Relaxed structures from a DFT study of Pd on Si's site at the 30° Shockley partial in Si (Fd-3m)

They can include metastable forms and reference structures, such as a clean host or a free molecule. Learned potentials proposed many of the starting structures, and made any amorphous part.

The defect in the dipole's cell (PdSi575, charge +2), relaxed in r2SCAN:
576
Lattice="20.5541 -18.8822 0.9265 19.5229 18.8822 -0.7957 0 0 15.3992" pbc="T T T"
Si 11.99 9.035 -0.315
Si 27.571 9.814 -0.261
Si 25.386 6.666 -0.163
Si 25.363 9.017 -0.18
Si 14.229 9.816 -0.204
Si 14.252 12.186 -0.189
Si 16.549 3.535 -0.078
Si 23.232 3.53 -0.054
Si 16.496 5.893 -0.148
Si 23.173 5.883 -0.116
Si 18.723 6.67 -0.119
Si 18.704 9.028 -0.14
Si 20.928 9.807 -0.135
Si 20.937 12.166 -0.111
Si 16.495 12.957 -0.124
Si 23.157 12.95 -0.138
Si 16.555 15.318 -0.053
Si 23.194 15.308 -0.072
Si 21.021 2.743 -0.033
Si 18.796 16.108 -0.029
Si 12.376 -0.409 0.144
Si 18.916 -0.395 0.093
Si 14.549 0.392 0.075
Si 21.124 0.388 0.08
Si 19.051 -2.749 0.189
Si 12.422 -2.777 0.267
Si 25.781 -2.73 0.276
Si 28.092 -6.647 0.413
Si 10.288 -6.036 0.434
Si 10.283 -3.727 0.434
Si 30.323 -5.819 0.516
Si 30.332 -3.421 0.46
Si 8.05 -6.734 0.554
Si 5.878 -2.772 0.664
Si 32.595 -2.677 0.772
Si 5.953 -0.39 0.839
Si 3.787 0.414 0.932
Si 32.846 -0.298 1.02
Si 39.536 -0.405 1.064
Si 37.338 0.403 1.112
Si 4.066 2.768 1.159
Si 6.333 3.535 1.239
Si 6.379 5.9 1.32
Si 33.116 3.571 1.404
Si 33.125 5.922 1.472
Si 8.627 6.654 1.521
Si 30.96 2.666 1.632
Si 28.709 6.692 1.616
Si 28.694 9.037 1.635
Si 10.874 9.848 1.583
Si 9.184 -0.622 1.712
Si 10.949 2.698 1.682
Si 13.133 5.884 1.683
Si 15.353 9.037 1.734
Si 13.172 3.521 1.766
Si 26.561 3.532 1.814
Si 19.841 5.884 1.816
Si 26.508 5.886 1.751
Si 15.364 6.673 1.761
Si 22.059 6.664 1.807
Si 22.037 9.018 1.787
Si 17.586 9.812 1.78
Si 24.253 9.798 1.751
Si 24.254 12.149 1.771
Si 17.603 12.174 1.804
Si 19.833 12.955 1.82
Si 17.678 2.747 1.87
Si 24.356 2.745 1.872
Si 19.897 3.527 1.879
Si 19.886 15.313 1.891
Si 22.111 16.109 1.873
Si 15.595 -0.398 2.047
Si 22.277 -0.398 1.995
Si 11.243 0.371 2.04
Si 17.802 0.393 2.013
Si 24.486 0.391 1.97
Si 17.968 -16.11 2.086
Si 20.193 -15.315 2.07
Si 20.18 -3.533 2.122
Si 15.726 -2.753 2.133
Si 22.401 -2.752 2.131
Si 28.988 -0.245 2.123
Si 20.247 -12.955 2.151
Si 15.819 -12.173 2.199
Si 22.477 -12.169 2.168
Si 15.82 -9.819 2.229
Si 22.497 -9.805 2.201
Si 18.037 -9.03 2.194
Si 24.732 -9.021 2.25
Si 18.016 -6.674 2.183
Si 24.728 -6.652 2.232
Si 13.571 -5.908 2.243
Si 20.235 -5.89 2.176
Si 13.526 -3.553 2.194
Si 26.941 -3.471 2.239
Si 11.389 -9.072 2.347
Si 26.966 -5.852 2.313
Si 9.17 -2.882 2.324
Si 29.194 -2.632 2.342
Si 29.201 -9.846 2.407
Si 11.375 -6.732 2.369
Si 31.443 -6.651 2.469
Si 6.944 -5.96 2.495
Si 6.962 -3.62 2.541
Pd 31.192 0.457 2.503
Si 33.685 -5.882 2.643
Si 33.723 -3.507 2.706
Si 7.255 0.37 2.69
Si 35.991 -2.767 2.797
Si 2.716 -0.405 2.848
Si 0.524 0.403 2.898
Si 36.186 -0.407 3
Si 33.988 0.437 3.052
Si 7.479 2.71 3.148
Si 34.2 2.786 3.302
Si 32.025 6.695 3.416
Si 9.748 3.438 3.538
Si 29.826 3.602 3.516
Si 9.752 5.83 3.48
Si 29.804 5.942 3.525
Si 11.99 9.036 3.534
Si 11.987 6.654 3.581
Si 14.225 9.826 3.643
Si 27.585 9.801 3.582
Si 14.316 2.74 3.732
Si 16.492 5.888 3.702
Si 23.182 5.883 3.731
Si 18.719 6.667 3.731
Si 25.395 6.67 3.68
Si 18.703 9.027 3.708
Si 25.369 9.021 3.665
Si 20.928 9.808 3.713
Si 14.242 12.201 3.658
Si 20.944 12.167 3.735
Si 16.487 12.962 3.727
Si 23.166 12.951 3.709
Si 21.027 2.743 3.813
Si 27.652 2.753 3.754
Si 16.542 3.528 3.774
Si 23.237 3.527 3.792
Si 16.539 15.324 3.8
Si 23.217 15.31 3.772
Si 18.779 16.11 3.822
Si 18.955 -0.394 3.93
Si 21.161 0.389 3.916
Si 27.673 0.392 3.938
Si 21.278 -16.112 3.99
Si 16.885 -15.308 4.032
Si 23.519 -15.318 4.015
Si 19.058 -2.75 4.036
Si 12.225 -0.427 4.048
Si 25.5 -0.401 3.952
Si 14.439 0.389 3.954
Si 16.92 -12.954 4.111
Si 23.579 -12.957 4.096
Si 19.138 -12.169 4.082
Si 19.148 -9.811 4.116
Si 21.372 -9.031 4.122
Si 21.353 -6.673 4.109
Si 16.902 -5.894 4.109
Si 23.579 -5.896 4.141
Si 16.848 -3.539 4.058
Si 23.527 -3.54 4.078
Si 12.415 -2.774 4.124
Si 25.747 -2.744 4.126
Si 25.82 -12.182 4.162
Si 12.507 -9.85 4.241
Si 25.846 -9.814 4.187
Si 14.711 -9.038 4.163
Si 14.692 -6.686 4.156
Si 28.084 -9.035 4.305
Si 28.092 -6.654 4.263
Si 10.246 -5.917 4.289
Si 10.225 -3.556 4.296
Si 30.341 -3.453 4.316
Si 8.048 -6.732 4.403
Si 30.328 -5.84 4.364
Si 5.92 -2.792 4.505
Si 32.615 -2.727 4.642
Si 6.133 -0.429 4.627
Si 3.925 0.395 4.733
Si 39.463 -0.402 4.923
Si 30.777 0.587 4.929
Si 32.882 -0.386 4.987
Si 37.253 0.402 4.978
Si 4.086 2.759 4.997
Si 6.348 3.524 5.072
Si 6.387 5.893 5.161
Si 33.116 3.603 5.252
Si 33.131 5.94 5.326
Si 30.911 2.849 5.431
Si 8.632 6.651 5.366
Si 10.874 9.845 5.435
Si 10.923 2.684 5.546
Si 13.125 5.874 5.536
Si 28.71 6.683 5.491
Si 28.696 9.029 5.493
Si 13.159 3.505 5.62
Si 26.5 5.898 5.607
Si 15.358 6.666 5.609
Si 15.351 9.032 5.578
Si 22.037 9.018 5.635
Si 17.585 9.808 5.627
Si 24.254 9.795 5.599
Si 24.251 12.145 5.624
Si 17.606 12.17 5.647
Si 17.683 2.748 5.716
Si 24.343 2.746 5.73
Si 19.9 3.528 5.726
Si 26.542 3.549 5.666
Si 19.843 5.884 5.662
Si 22.062 6.663 5.653
Si 19.837 12.954 5.664
Si 19.893 15.314 5.73
Si 22.12 16.109 5.71
Si 28.881 -0.396 5.838
Si 17.828 0.394 5.835
Si 17.948 -16.117 5.947
Si 20.177 -15.319 5.925
Si 15.63 -0.398 5.853
Si 22.236 -0.4 5.879
Si 24.429 0.392 5.871
Si 20.235 -12.96 6.003
Si 15.82 -12.16 6.048
Si 22.465 -12.175 6.02
Si 18.038 -9.027 6.046
Si 18.014 -6.672 6.037
Si 20.232 -5.891 6.029
Si 13.533 -3.557 6.042
Si 20.175 -3.535 5.974
Si 15.731 -2.754 5.974
Si 22.393 -2.754 5.985
Si 11.093 0.352 5.988
Si 15.822 -9.81 6.081
Si 22.486 -9.814 6.051
Si 24.719 -9.037 6.101
Si 24.709 -6.676 6.081
Si 13.576 -5.911 6.085
Si 26.902 -3.528 6.085
Si 11.389 -9.076 6.169
Si 11.379 -6.737 6.169
Si 26.94 -5.89 6.16
Si 29.133 -2.72 6.171
Si 29.201 -9.848 6.255
Si 31.443 -6.656 6.325
Si 6.938 -5.963 6.348
Si 9.146 -2.873 6.301
Si 6.946 -3.624 6.419
Si 33.686 -5.891 6.508
Si 33.728 -3.521 6.587
Si 2.769 -0.402 6.636
Si 7.096 0.398 6.639
Si 35.989 -2.761 6.661
Si 0.569 0.402 6.694
Si 36.131 -0.396 6.899
Si 9.145 -0.62 6.955
Si 33.917 0.433 7
Si 7.451 2.727 7.017
Si 34.155 2.786 7.164
Si 9.745 5.834 7.333
Si 32.025 6.716 7.272
Si 9.733 3.446 7.393
Si 29.835 3.563 7.412
Si 29.822 5.914 7.403
Si 11.983 6.653 7.432
Si 11.991 9.032 7.384
Si 27.574 9.809 7.426
Si 16.497 5.894 7.55
Si 25.385 6.671 7.535
Si 25.363 9.02 7.517
Si 14.23 9.813 7.492
Si 14.256 12.182 7.506
Si 14.33 2.74 7.58
Si 27.649 2.766 7.591
Si 16.55 3.535 7.621
Si 23.227 3.531 7.646
Si 23.173 5.885 7.583
Si 18.724 6.669 7.58
Si 18.705 9.027 7.557
Si 20.929 9.807 7.562
Si 20.939 12.165 7.585
Si 23.158 12.949 7.559
Si 16.498 12.954 7.571
Si 16.561 15.315 7.643
Si 23.195 15.307 7.624
Si 27.785 0.419 7.738
Si 21.017 2.743 7.667
Si 18.801 16.108 7.667
Si 21.289 -16.114 7.83
Si 12.379 -0.409 7.843
Si 18.911 -0.395 7.796
Si 25.591 -0.399 7.785
Si 14.553 0.392 7.775
Si 21.115 0.388 7.785
Si 16.858 -15.316 7.888
Si 23.528 -15.323 7.852
Si 23.583 -12.962 7.939
Si 19.131 -12.173 7.934
Si 16.84 -3.535 7.91
Si 23.527 -3.537 7.929
Si 19.05 -2.749 7.888
Si 16.909 -12.958 7.962
Si 25.825 -12.192 8.006
Si 19.147 -9.815 7.967
Si 25.845 -9.823 8.035
Si 14.707 -9.033 8.015
Si 21.37 -9.032 7.973
Si 14.683 -6.682 8.01
Si 21.354 -6.674 7.96
Si 16.894 -5.891 7.961
Si 23.579 -5.895 7.991
Si 12.423 -2.777 7.966
Si 25.751 -2.75 7.975
Si 12.493 -9.82 8.095
Si 28.085 -6.662 8.113
Si 10.29 -6.037 8.131
Si 10.284 -3.728 8.132
Si 28.083 -9.041 8.155
Si 8.052 -6.738 8.246
Si 30.321 -5.841 8.215
Si 30.322 -3.454 8.165
Si 5.879 -2.774 8.361
Si 32.594 -2.716 8.511
Si 5.956 -0.392 8.531
Si 3.79 0.413 8.619
Si 39.547 -0.406 8.74
Si 37.352 0.402 8.787
Si 32.804 -0.373 8.939
Si 4.068 2.766 8.855
Si 6.334 3.533 8.937
Si 6.379 5.898 9.019
Si 33.112 3.612 9.128
Si 33.134 5.949 9.178
Si 8.627 6.651 9.221
Si 28.697 6.724 9.323
Si 28.687 9.059 9.337
Si 10.875 9.842 9.284
Si 9.184 -0.623 9.411
Si 10.949 2.697 9.381
Si 30.907 2.871 9.365
Si 13.134 5.884 9.383
Si 15.354 9.035 9.432
Si 13.173 3.52 9.466
Si 26.545 3.547 9.517
Si 19.842 5.885 9.516
Si 26.502 5.899 9.453
Si 15.365 6.671 9.459
Si 22.061 6.665 9.508
Si 22.038 9.02 9.487
Si 17.588 9.81 9.478
Si 24.255 9.8 9.45
Si 24.254 12.15 9.47
Si 17.607 12.171 9.5
Si 19.836 12.953 9.517
Si 17.68 2.748 9.571
Si 24.346 2.746 9.575
Si 19.899 3.528 9.581
Si 19.892 15.312 9.587
Si 22.116 16.108 9.57
Si 22.261 -0.398 9.708
Si 28.82 -0.381 9.707
Si 11.243 0.371 9.739
Si 17.805 0.394 9.719
Si 24.461 0.392 9.69
Si 17.967 -16.115 9.785
Si 20.19 -15.318 9.766
Si 20.243 -12.959 9.849
Si 20.177 -3.533 9.823
Si 15.728 -2.751 9.834
Si 22.395 -2.753 9.835
Si 15.598 -0.396 9.751
Si 15.822 -12.156 9.901
Si 22.472 -12.176 9.866
Si 15.824 -9.806 9.93
Si 22.489 -9.816 9.9
Si 18.039 -9.025 9.894
Si 24.721 -9.038 9.949
Si 18.016 -6.67 9.884
Si 24.709 -6.676 9.931
Si 13.572 -5.904 9.943
Si 20.234 -5.889 9.877
Si 13.527 -3.55 9.894
Si 26.9 -3.528 9.938
Si 11.388 -9.064 10.048
Si 26.94 -5.89 10.012
Si 9.17 -2.884 10.023
Si 29.124 -2.708 10.023
Si 30.89 0.61 9.967
Si 29.201 -9.849 10.107
Si 11.376 -6.727 10.07
Si 31.449 -6.659 10.17
Si 6.946 -5.965 10.193
Si 6.963 -3.623 10.239
Si 33.698 -5.906 10.349
Si 33.748 -3.543 10.414
Si 7.251 0.369 10.389
Si 36.014 -2.774 10.497
Si 2.728 -0.405 10.536
Si 0.54 0.404 10.579
Si 36.297 -0.42 10.703
Si 34.133 0.389 10.768
Si 7.478 2.709 10.847
Si 34.207 2.765 10.994
Si 32.03 6.719 11.123
Si 9.747 3.437 11.237
Si 9.752 5.829 11.18
Si 11.99 9.035 11.237
Si 29.799 3.714 11.257
Si 29.792 6.021 11.252
Si 11.986 6.654 11.282
Si 14.229 9.816 11.346
Si 27.585 9.804 11.293
Si 14.316 2.74 11.433
Si 27.659 2.77 11.44
Si 16.492 5.889 11.402
Si 23.182 5.884 11.434
Si 18.719 6.668 11.431
Si 25.394 6.676 11.385
Si 18.704 9.028 11.408
Si 25.368 9.026 11.369
Si 20.929 9.809 11.413
Si 14.252 12.186 11.363
Si 20.944 12.168 11.435
Si 16.495 12.952 11.426
Si 23.167 12.952 11.409
Si 21.028 2.745 11.518
Si 16.543 3.53 11.474
Si 23.238 3.529 11.498
Si 16.555 15.311 11.498
Si 23.217 15.311 11.473
Si 18.793 16.106 11.521
Si 18.96 -0.391 11.639
Si 21.168 0.391 11.633
Si 27.712 0.406 11.61
Si 21.284 -16.112 11.685
Si 16.888 -15.31 11.73
Si 23.523 -15.317 11.711
Si 19.06 -2.747 11.739
Si 12.224 -0.426 11.749
Si 25.536 -0.395 11.653
Si 14.438 0.389 11.655
Si 16.923 -12.954 11.808
Si 23.581 -12.957 11.795
Si 19.141 -12.168 11.782
Si 19.15 -9.81 11.816
Si 21.373 -9.03 11.822
Si 21.354 -6.671 11.81
Si 16.906 -5.889 11.81
Si 23.58 -5.894 11.842
Si 16.85 -3.535 11.759
Si 23.528 -3.537 11.781
Si 12.415 -2.773 11.824
Si 25.749 -2.743 11.827
Si 25.822 -12.182 11.861
Si 12.511 -9.833 11.944
Si 25.847 -9.814 11.887
Si 14.716 -9.027 11.864
Si 14.695 -6.677 11.857
Si 28.086 -9.035 12.005
Si 28.094 -6.656 11.961
Si 10.245 -5.915 11.991
Si 10.224 -3.554 11.997
Si 30.346 -3.449 12.002
Si 8.047 -6.73 12.109
Si 30.332 -5.836 12.057
Si 5.92 -2.793 12.205
Si 32.638 -2.737 12.331
Si 6.129 -0.429 12.327
Si 3.918 0.395 12.435
Si 30.957 0.604 12.427
Si 39.525 -0.409 12.621
Si 33.02 -0.408 12.661
Si 37.345 0.402 12.667
Si 4.086 2.759 12.697
Si 6.347 3.525 12.772
Si 33.145 3.613 12.94
Si 6.387 5.894 12.861
Si 33.147 5.949 13.02
Si 30.949 2.854 13.078
Si 8.632 6.653 13.067
Si 10.874 9.852 13.135
Si 10.921 2.684 13.247
Si 13.124 5.874 13.237
Si 28.709 6.698 13.225
Si 28.694 9.041 13.214
Si 13.157 3.505 13.321
Si 26.503 5.899 13.308
Si 15.358 6.665 13.311
Si 15.352 9.03 13.283
Si 22.036 9.019 13.336
Si 17.586 9.808 13.329
Si 24.252 9.797 13.302
Si 24.249 12.147 13.326
Si 17.683 2.749 13.417
Si 24.355 2.746 13.433
Si 19.901 3.53 13.428
Si 26.552 3.549 13.364
Si 19.843 5.886 13.363
Si 22.061 6.665 13.355
Si 17.608 12.169 13.351
Si 19.837 12.954 13.367
Si 19.894 15.313 13.435
Si 22.121 16.11 13.413
Si 29.022 -0.343 13.46
Si 17.826 0.395 13.538
Si 17.972 -16.112 13.637
Si 20.193 -15.312 13.621
Si 15.629 -0.397 13.554
Si 22.276 -0.395 13.588
Si 24.485 0.395 13.586
Si 20.244 -12.954 13.701
Si 15.832 -12.151 13.745
Si 22.472 -12.168 13.719
Si 18.044 -9.021 13.746
Si 18.019 -6.667 13.738
Si 20.238 -5.886 13.73
Si 13.532 -3.555 13.743
Si 20.183 -3.529 13.677
Si 15.731 -2.753 13.675
Si 22.402 -2.749 13.69
Si 11.09 0.352 13.688
Si 15.828 -9.802 13.78
Si 22.493 -9.807 13.751
Si 24.726 -9.027 13.8
Si 24.721 -6.663 13.78
Si 13.576 -5.909 13.786
Si 26.927 -3.504 13.781
Si 11.389 -9.071 13.874
Si 11.379 -6.733 13.872
Si 26.955 -5.872 13.857
Si 29.162 -2.681 13.853
Si 29.202 -9.845 13.957
Si 31.443 -6.645 14.025
Si 9.145 -2.872 14.002
Si 6.937 -5.96 14.052
Si 6.944 -3.622 14.121
Si 33.692 -5.895 14.207
Si 33.739 -3.526 14.274
Si 2.772 -0.402 14.349
Si 7.09 0.398 14.342
Si 36.004 -2.767 14.351
Si 0.574 0.403 14.413
Si 36.24 -0.411 14.571
Si 34.068 0.432 14.607
Si 9.141 -0.619 14.655
Si 7.449 2.727 14.718
Si 34.197 2.789 14.839
Si 9.745 5.835 15.033
Si 32.034 6.708 14.967
Si 9.732 3.447 15.093
Si 29.893 3.487 15.108
Si 29.849 5.868 15.108
Si 11.982 6.655 15.132
Si 14.329 2.74 15.279
Si 27.678 2.767 15.28
Si 27.952 0.439 15.449
Si 21.293 -16.112 15.533
Si 25.706 -0.379 15.495
Si 16.886 -15.305 15.578
Si 23.531 -15.319 15.554
Si 23.586 -12.958 15.64
Si 19.142 -12.165 15.634
Si 16.841 -3.535 15.61
Si 23.549 -3.522 15.63
Si 16.922 -12.951 15.658
Si 25.828 -12.186 15.707
Si 19.154 -9.807 15.667
Si 25.85 -9.815 15.735
Si 14.709 -9.036 15.715
Si 21.379 -9.023 15.673
Si 14.683 -6.684 15.71
Si 21.365 -6.664 15.66
Si 16.895 -5.891 15.661
Si 23.594 -5.881 15.691
Si 12.496 -9.825 15.794
Si 28.087 -9.03 15.855
